Computed values

With r²SCAN+U, we obtain for Li2CoAlO4 (space group C2/m) a cobalt 3d occupation number per atom of 7.2, a normalized first moment of the occupied Co 3d projected density of states about the VBM of -1.77 eV, an aluminum 3p occupation number per atom of 0.6, a normalized first moment of the occupied Al 3p projected density of states about the VBM of -4.31 eV, an oxygen 2p occupation number per atom of 5.2 and a normalized first moment of the occupied O 2p projected density of states about the VBM of -2.93 eV.
With DFT-r2SCAN, we obtain for tetragonal Ca$_2$Pd$_3$P$_4$ (space group I4/mmm) a palladium 4d occupation number per atom of 9.2, a barycentre of the filled part of the Pd 4d band referenced to the Fermi energy of -3.84 eV, a phosphorus 3p occupation number per atom of 3.8 and a barycentre of the filled part of the P 3p band referenced to the Fermi energy of -3.61 eV.